First-principles data

compound & space group & system & theory & remark & result \\
\hline
(110) orthorhombic AlTi3O surface & Cmcm & 11.6 Å film & hybrid DFT (HSE06) & - & electronic density of states near the Fermi level (within about 0.2 eV) 0.502 states/eV per atom \\
(001) monoclinic AlAuMgCa surface & C2/m & 7.6 Å film & DFT (r2SCAN) & - & average nearest-neighbor distance 2.713 Å; vertical distance between the film's topmost and bottommost nuclei 6.517 Å; smallest interatomic separation 2.587 Å \\
rhombohedral Al3Ag2 & R-3m & - & PET-MAD-S 1.6 (machine-learned potential) & - & ΔH_f -0.03 eV/atom \\
(311) cubic Li2O surface & Fm-3m & 13.8 Å film & hybrid DFT (HSE06) & - & surface energy 1.57 J/m² \\
tetragonal RuSrPF & P4/nmm & - & hybrid DFT (HSE06) & - & theoretical electronic band gap 0.00 eV \\
(010) orthorhombic FeCa3N3 surface & Cmcm & 9.9 Å film & DFT (r2SCAN) & - & magnetization M 0.43 Bohr magnetons per atom \\
(100) tetragonal NiSrGe3 surface & I4mm & 8.7 Å film & DFT (r2SCAN) & - & theoretical electronic band gap 0.00 eV \\
triclinic HfGa2Cd3O8 & P1 & silver at the cadmium position (site 3 of 3), 1 in 6 & r2SCAN+D3(BJ) & - & net magnetic moment of the simulation cell (spin only) 1 μ_B; maximum local spin moment 0.357 μ_B \\
cubic TiHf3N & Pm-3m & - & SevenNet-0 (machine-learned potential) & - & bulk elastic modulus 174 GPa \\
Cd2HgZnS4 & P1 & neutral Zn vacancy, 32-atom cell, from the pure elements & DFT (PBEsol) & - & formation enthalpy 3.89 eV \\
Rb4Ag2PAs & Amm2 & - & HLE16 & doubtful & m_h* (harmonic average over directions) 3.473 m0 \\
tetragonal ordered AgCl0.5I0.5 & I-42d & - & DFT (r2SCAN) & - & elastic tensor component C33 38.29 GPa; elastic tensor component C44 5.93 GPa; highest Γ-point phonon frequency of the simulation cell 184.9 cm^-1; Poisson's ratio (Hill) 0.452; speed of sound (longitudinal, polycrystalline) 2.643 km/s; polycrystalline shear wave velocity 0.781 km/s \\
(010) orthorhombic Al2GaB2N5 surface & Imm2 & 14.3 Å film & r2SCAN+SOC & - & surface energy 3.00 J/m² \\
(110) cubic NiHfGe surface & F-43m & 12.3 Å film & vdW-DF3-opt2 & - & E_vac − E_CBM 4.33 eV \\
tetragonal Rh4MgCa2As3 & P-4m2 & bismuth at the arsenic position (4-fold site), 1 in 12 & rev-vdW-DF2 & - & electronic density of states near the Fermi level (within about 0.4 eV) 0.470 states/eV per atom \\
(110) cubic FeWV2 surface & Fm-3m & 8.3 Å film & DFT (LDA) & - & electron work function 4.57 eV \\